Simulation summary

Formula, Theory, Remark, Unrelaxed work of separation [J/m²], Spacing [Å], Work function of the contact [eV], Change of vacuum level on adding the sheet [eV]
1L-Bi2Se3 on a PdBi2 electrode, r²SCAN+rVV10, -, 0.399, 3.15, 3.85, 0.729
1L-GaTe on a Hf(10-10) electrode, r²SCAN+rVV10, the sheet didn't stay whole, 2.92, 2.19, 3.95, 0.744